Computed values

| Crystal | Case | Functional | Remark | Total ionisation cross section σ_ion for 70 eV electrons [Å²] | Total ionisation cross section σ_ion for 100 eV electrons [Å²] | Total ionisation cross section σ_ion for 200 eV electrons [Å²] | Total ionisation cross section σ_ion for 500 eV electrons [Å²] | Total ionisation cross section σ_ion for 1000 eV electrons [Å²] |
|---|---|---|---|---|---|---|---|---|
| gaseous LuMe3 | name: trimethyllutetium | binary-encounter-Bethe (BEB) theory on G0W0 levels//ωB97X-D3(BJ) | not checked against measurements | 15.7 | 15.2 | 12.3 | 7.63 | 4.90 |
| gaseous TiHCl2 | name: dichlorohydridotitanium | binary-encounter-Bethe (BEB) theory on G0W0 levels//ωB97X-D3(BJ) | not checked against measurements | 10.8 | 10.4 | 8.18 | 4.76 | 2.88 |
| gaseous Mg(NH2)2 | name: diamidomagnesium | binary-encounter-Bethe (BEB) theory on G0W0 levels//ωB97X-D3(BJ) | not checked against measurements | 8.98 | 8.58 | 6.66 | 3.84 | 2.31 |
| gaseous MoCl(NH2) | name: amidochloromolybdenum | binary-encounter-Bethe (BEB) theory on G0W0 levels//ωB97X-D3(BJ) | not checked against measurements | 12.7 | 12.1 | 9.48 | 5.51 | 3.32 |
| gaseous Ga(MeCp) | name: (methylcyclopentadienyl)gallium | binary-encounter-Bethe (BEB) theory on G0W0 levels//ωB97X-D3(BJ) | not checked against measurements | 18.4 | 17.8 | 14.1 | 8.43 | 5.20 |
| gaseous CrCl | name: chromium monochloride | binary-encounter-Bethe (BEB) theory on G0W0 levels//ωB97X-D3(BJ) | not checked against measurements | 8.53 | 8.31 | 6.76 | 4.11 | 2.53 |
| gaseous MoCl4(NEt2) | name: tetrachloro(diethylamido)molybdenum | binary-encounter-Bethe (BEB) theory on G0W0 levels//ωB97X-D3(BJ) | not checked against measurements | 33.0 | 31.7 | 24.8 | 14.3 | 8.62 |
| gaseous GaMe2Et | name: ethyldimethylgallium | binary-encounter-Bethe (BEB) theory on G0W0 levels//ωB97X-D3(BJ) | not checked against measurements | 16.1 | 15.6 | 12.4 | 7.47 | 4.62 |
| gaseous BiPh3 | name: triphenylbismuth | binary-encounter-Bethe (BEB) theory on G0W0 levels//ωB97X-D3(BJ) | not checked against measurements | 48.3 | 46.2 | 35.8 | 20.7 | 12.4 |
| gaseous Si(allyl)H3 | name: (allyl)silane | binary-encounter-Bethe (BEB) theory on G0W0 levels//ωB97X-D3(BJ) | not checked against measurements | 12.5 | 11.9 | 9.16 | 5.23 | 3.13 |
| gaseous Te(NCO)2 | name: bis(isocyanato)tellurium | binary-encounter-Bethe (BEB) theory on G0W0 levels//ωB97X-D3(BJ) | not checked against measurements | 13.6 | 13.5 | 11.0 | 6.65 | 4.08 |
| gaseous SiCl2I2 | name: dichlorodiiodosilane | binary-encounter-Bethe (BEB) theory on G0W0 levels//ωB97X-D3(BJ) | not checked against measurements | 20.0 | 18.5 | 13.7 | 7.57 | 4.47 |